First-principles data

When the reaction Cu(hfac)(vtms)(g) + 1/2 CH3CH2OH(g) → Cu(s) + Hhfac(g) + vtms(g) + 1/2 CH3CHO(g) (Hhfac: hexafluoroacetylacetone (enol), hfac: hexafluoroacetylacetonate, vtms: vinyltrimethylsilane, SiC5H12) is calculated with RPBE//rev-vdW-DF2 (remark: this method missed its lab check, putting depositions too far uphill), the electronic reaction energy is 0.27 eV, the reaction free energy with each gas at 1 bar (200 °C) is -0.70 eV, the reaction free energy with each gas at 1 bar (300 °C) is -0.88 eV and the reaction free energy with each gas at 1 bar (400 °C) is -1.06 eV.
When an isolated Hf adatom on Ti(0001) is calculated with transition-state theory on PBEsol (remark: the same calculation in r2SCAN+rVV10 missed its lab check on barriers; the program warned about an electronic state; only a scale, as the barrier is under 3 kT), the rate per path of hopping in the easiest direction (25 °C) is 4e+11 s⁻¹, the rate per path of hopping in the easiest direction (100 °C) is 5e+11 s⁻¹, the rate per path of hopping in the easiest direction (250 °C) is 6.4e+11 s⁻¹ and the rate per path of hopping in the easiest direction (400 °C) is 7.4e+11 s⁻¹.
We ran PBEsol on r2SCAN geometries on Be impurity in cubic NTi (Fm-3m, cubic) (rich limits set by the pure elements or spontaneous vacancies, ignoring other compounds) (remark: not checked against measurements) and found that its equilibrium activation energy of diffusion as an interstitial, from its most stable site (Ti-rich) is 4.11 eV and its equilibrium activation energy of diffusion as an interstitial, from its most stable site (N-rich) is 6.65 eV.
We ran transition-state theory on rev-vdW-DF2//r2SCAN+rVV10 on the reaction O-InMe2* + N2O → O-InMe(OMe)* + N2 (oxidant's insertion; following O-H* + InMe3 → O-InMe2* + CH4; the grafted In is bonded to one O and one OH of the surface) on α-cristobalite SiO2(101) with 4.9 single silanols per nm² (1.63 nm² cell) (remark: not checked against measurements) and found that its log10 of the rate of crossing the barrier in s⁻¹ (from the gas at 1 Torr, per free site, 100 °C) is -19.5, its log10 of the rate of crossing the barrier in s⁻¹ (from the gas at 1 Torr, per free site, 200 °C) is -14.7, its log10 of the rate of crossing the barrier in s⁻¹ (from the gas at 1 Torr, per free site, 300 °C) is -11.6, its log10 of the rate of crossing the barrier in s⁻¹ (from the gas at 1 Torr, per free site, 400 °C) is -9.4, its log10 of the rate constant of crossing the barrier in s⁻¹ (from the adsorbed state, 100 °C) is -12.9 and its log10 of the rate constant of crossing the barrier in s⁻¹ (from the adsorbed state, 200 °C) is -7.6.
We ran r2SCAN+rVV10 on the short-circuited TiN(111)/wz-Al0.67Sc0.33N(0001)/TiN(111) heterostructure with each electrode terminated by its Ti plane (8 cation planes thick, ordered alloy with zigzag chains of the rarer cation, rock-salt TiN strained to fit the film, abrupt single-domain model, polarized from bottom to top, with one added H atom in the layer of cation plane 3 from the bottom, one per 55 Å², neutral cell) (remark: not checked against measurements; the electrode is strained by up to 5.6%) and found that its formation energy of the added H (relative to H2 at 0 K, uncorrected) is 1.66 eV, its number of electrons that the defect gives the bottom electrode's own atoms (Bader) is 0.27, its number of electrons that the defect gives the top electrode's own atoms (Bader) is 0.01 and its Bader charge of the added H is 0.37 e.
We ran r²SCAN on a substitutional germanium impurity at the lanthanum site in hexagonal La2O3 (P-3m1, trigonal) (net spin 0 μB at charge -1 and 1 μB at charge -2) (remark: one charge is never the lowest (negative U); such values missed their lab check) and found that its relaxation energy (charge -1, from the geometry of charge -2) is 1.89 eV.
We ran HSE06 on Fe on Al's site in wurtzite AlN (P63mc) (charge -1, spin 2, about Cs symmetry, nucleus: Al with 4 N at 1.84 to 1.91 Å, 3.11 Å from the atom with the most spin, mean of 2 alike) (remark: the isotropic part lacks core polarization) and found that its isotropic ²⁷Al hyperfine coupling a is 1.89 MHz and its axial ²⁷Al hyperfine coupling b (A∥ = a + 2b) is 0.59 MHz.
When a substitutional sulfur impurity at the carbon site neighboring a carbon antisite on the silicon site in 4H-CSi (in its lowest form at each charge) is calculated with HSE06 (remark: not checked against measurements), the relaxation volume (charge +1, Fermi level at the valence band top) is 1.6 Å³, the relaxation volume (charge +1, Fermi level at the conduction band bottom) is 1.9 Å³, the slope of the formation energy with tensile biaxial strain in the (001) plane (charge +1, Fermi level at the valence band top) is -134 meV/%, the slope of the formation energy with tensile strain under uniaxial stress along [100] (charge +1, Fermi level at the valence band top, minimum over orientations) is -97 meV/% and the slope of the formation energy with tensile strain under uniaxial stress along [100] (charge +1, Fermi level at the valence band top, maximum over orientations) is 35 meV/%.
When the reaction of adsorbed NH3 with adsorbed Cl to give adsorbed NH2 and adsorbed HCl on Mo(321) pre-covered with 7.2 Cl atoms per nm² (1.11 nm² cell) is calculated with harmonic transition-state theory on r2SCAN+rVV10//rev-vdW-DF2 (remark: the same calculation in rev-vdW-DF2 missed its lab check on clean surfaces' barriers; the barrier may be too high, as the path starts above the reactants' lowest state; the layer rearranges into a higher form than its reference, and a lower one may exist), the log10 of the forward rate constant in s⁻¹ (200 °C, per site at unit coverages) is -7.9, the log10 of the forward rate constant in s⁻¹ (300 °C, per site at unit coverages) is -4.3, the log10 of the forward rate constant in s⁻¹ (400 °C, per site at unit coverages) is -1.8 and the log10 of the backward rate constant in s⁻¹ (300 °C, per site at unit coverages) is 6.1.
When MgAl2O4 (Fd-3m) (spinel structure, in shear on (111) along [11-2], other stresses relaxed) is calculated with GGA-PBEsol, the true shear stress (at 1.4% shear strain) is 0.97 GPa, the true shear stress (at 3.5% shear strain) is 2.31 GPa, the true shear stress (at 7% shear strain) is 4.27 GPa, the true shear stress (at 10.5% shear strain) is 5.85 GPa, the true shear stress (at 14% shear strain) is 7.08 GPa and the true shear stress (at 17.5% shear strain) is 8.01 GPa.
We ran r²SCAN on an In atom (bonded to 6 O; 2.68 Å from the defect) at interstitial H (charge +1; as a hydroxyl; nearest metals In at 2.5 Å, In at 2.6 Å, In at 2.6 Å, In at 2.7 Å and Ga at 2.8 Å) in amorphous In-Ga-Zn-O (In:Ga:Zn = 4:1:1) (remark: such values missed their lab check, which had only other elements; a learned potential made the glass) and found that its quadrupole coupling C_Q of ¹¹⁵In is -106 MHz and its field-gradient asymmetry η is 0.81.
We ran r2SCAN+rVV10 on the HfSe2 monolayer supported on a polar α-In2Se3-like Al2Se3 monolayer (1×1 on 1×1 cells, the polar layer strained to fit) (remark: not checked against measurements) and found that its magnitude of the electrostatic potential step across a lone α-In2Se3-type Al2Se3 layer on this lattice is 1.948 V.
When a C atom (bonded to 3 H and C; one of 6 alike) of intact adsorbed 2,2,6,6-tetramethyl-3,5-heptanedione (enol) on a-Al2O3 (7.2 OH/nm²) (coverage 0.45 per nm²) is calculated with r2SCAN ΔSCF on r2SCAN+rVV10 geometries (remark: its lab check passed, but had no case like this; one small patch, and a learned potential made the glass; the surface is metastable, as it has a lower form), the core-level C 1s binding energy (from the vacuum level of the adsorbate-free surface, calibrated to one measured line) is 290.08 eV.
We ran harmonic transition-state theory on r2SCAN+rVV10//rev-vdW-DF2 on the reaction Si2Cl6* → SiCl2SiCl3* + Cl* on Si-terminated IrSi(011) (axes b < a < c) precovered with 7.6 Cl per nm² (1.57 nm² cell) (remark: the same calculation in rev-vdW-DF2 missed its lab check on clean surfaces' barriers; the layer rearranges into a higher form than its reference, and a lower one may exist; may be too fast, as any rise to the separated fragments isn't counted) and found that its log10 of the forward rate constant in s⁻¹ (200 °C) is -14.6, its log10 of the forward rate constant in s⁻¹ (300 °C) is -10.1, its log10 of the forward rate constant in s⁻¹ (400 °C) is -6.9 and its log10 of the reaction probability per collision from the gas (300 °C, if the layer doesn't block it) is -23.4.
When TaI5* dissociation to TaI4* + I* on the (10-12) face of Si-terminated TaSi2 carrying 6.5 CH3 per nm² (1.53 nm² cell) is calculated with optB88-vdW//rev-vdW-DF2 (remark: the same calculation in rev-vdW-DF2 missed its lab check on clean surfaces' barriers; the surface itself rearranges; the clean surface was searched harder than the layer; it binds differently on the clean surface; the clean surface's value is doubtful), the energy of the transition state less that on the clean surface, both relative to the gas is 1.60 eV.
We ran HSE06 on r2SCAN geometries on an O atom (bonded to 4 In; to 3 In without the defect; 3.68 Å from the defect) at an O vacancy with one H 2.8 Å away (charge -1; as H on metal; the missing O was bonded to 3 In; the metals nearest to the vacant site are In at 1.5 Å, In at 1.9 Å, In at 2.3 Å, In at 2.8 Å and In at 3.4 Å) in amorphous indium zinc oxide with an atomic In:Zn ratio of 5:1 (remark: such values missed their lab check; a learned potential made the glass; metals trap two of the electrons, and in HSE06 such forms are almost never as stable as charge +1) and found that its quadrupole coupling C_Q of ¹⁷O is 4.39 MHz.
We ran PBEsol ΔSCF on HSE06 geometries on a Si atom (bonded to 3 O at 1.62 to 1.64 Å and 1 Si at 2.45 Å; 1.3 Å from the defect's centre; 6.1 Å into the amorphous SiO2 from the other interface) at an O vacancy (charge 0; 5.6 Å into the amorphous SiO2 from the interface) in a stack of Si(111)–SiO2 interface (remark: atoms' shifts narrowly missed their lab check; one small model of the interface; the frozen core made Si's shifts 12% too large in test molecules) and found that its core-level Si 2p binding-energy shift (relative to the same atom without the defect) is -0.68 eV, its initial-state part of the Si 2p shift (relative to the same atom without the defect) is -0.21 eV and its final-state (screening) part of the Si 2p shift (relative to the same atom without the defect) is -0.47 eV.
We ran HSE06 on Y/Mo co-substituted Pca2₁ HfO2 (Y on 6.25% of cation sites, Mo on 3.12% of cation sites) (stress-free, one quasi-random Hf29Y2MoO64 cell) (remark: not checked against measurements) and found that its lattice constant a is 5.263 Å, its lattice constant b is 5.050 Å and its lattice constant c is 5.076 Å.
We ran HSE06 on a substitutional sulfur impurity neighboring a substitutional nitrogen impurity in diamond cubic Si (in its lowest form at each charge) and found that its change in formation energy at a hydrostatic volume change of -1.5% (charge +1, Fermi level at the valence band top) is -197 meV, its change in formation energy at a hydrostatic volume change of +1.5% (charge +1, Fermi level at the valence band top) is 187 meV, its change in formation energy at -2% biaxial strain in the (001) plane in the most favourable orientation (charge +1, Fermi level at the valence band top) is -264 meV, its change in formation energy at +2% biaxial strain in the (001) plane in the most favourable orientation (charge +1, Fermi level at the valence band top) is 456 meV, its change in formation energy at -1% strain under uniaxial stress along [110] in the most favourable orientation (charge +1, Fermi level at the valence band top) is -96 meV and its change in formation energy at +1% strain under uniaxial stress along [110] in the most favourable orientation (charge +1, Fermi level at the valence band top) is 19 meV.
When a Zn atom (bonded to 4 O; 2.96 Å from the defect) at an O vacancy holding one H (charge -1; as H on metal; the missing O was bonded to 1 In, 1 Ga and 1 Zn; nearest metals Ga at 1.5 Å, Zn at 1.7 Å, In at 2.3 Å, Zn at 3.0 Å and Zn at 3.3 Å) in amorphous InGaZnO4 of low density (5.24 g/cm³) is calculated with r²SCAN (remark: not checked against measurements; a learned potential made the glass; it may ionize in a larger cell; metals trap two of the electrons, and in HSE06 such forms are almost never as stable as charge +1; without the cell's charged background, about 0.2 eV higher per unit of positive charge; with the core hole its sign may differ), the initial-state Zn 1s binding-energy shift (relative to its element's mean in the defect-free film) is 0.12 eV and the initial-state Zn 1s binding-energy shift (relative to the same atom without the defect) is -0.14 eV.
We ran r2SCAN-D4/SMD//B3LYP-D4 on attack by H2O2, with retention of its O–O bond, that ruptures the In–O bond of an In(OH)F(H2O)-OIn(OH)2(H2O) cluster representing In2O3 in aqueous medium (3 further explicit waters, etchant at 1 mol/L, a path on which the metal first binds the new group) (remark: this method missed its lab check; the metal has fewer neighbors than in many solids, so may react far more easily than its film; the metal may hold too few waters; ωB97M-V's barriers on metals are below measured ones; forms with a further bridge, which can be much lower, were left out) and found that its Gibbs energy barrier at 25 °C (largest rise from the reactants or any minimum reached first, even off the path) is 43.5 kJ/mol and its log10 of the Eyring rate per bond in s⁻¹ (25 °C, 1 mol/L of etchant) is 5.2.
When the insertion HfF4(g) + SiF2(g) → Hf(SiF3)F3(g) is calculated with ωB97M-V//ωB97X-D3(BJ), the Eckart tunneling factor at the highest transition state (100 °C) is 1, the Eckart tunneling factor at the highest transition state (200 °C) is 1, the Eckart tunneling factor at the highest transition state (300 °C) is 1 and the Eckart tunneling factor at the highest transition state (400 °C) is 1.
We ran HSE06 on r2SCAN geometries on an O atom (bonded to 1 In, 2 Ga and 1 Zn at 1.88 to 2.22 Å) in amorphous In-Ga-Zn oxide (In:Ga:Zn = 3:2:1) (defect-free, quenched sample 4) (remark: such values missed their lab check; a learned potential made the glass) and found that its quadrupole coupling C_Q of ¹⁷O is 2.79 MHz.
We ran HSE06-D3(BJ)//r2SCAN+rVV10 with a ωB97M-V cluster correction on the etch step (*Ge)(*Si)SiCl2 + HCl(g) → (*Ge)SiCl3 + *SiH (HCl breaking the Si-Si back bond; once the site has reacted with 1 HCl) on Cl/Si0.5Ge0.5(100)-(2×1) at a coverage of one Cl on each dimer atom (1.22 nm² cell) (remark: not checked against measurements; includes the strain of a crowded layer; one random arrangement of the alloy) and found that its adsorption energy before reaction (negative if bound) is -0.17 eV.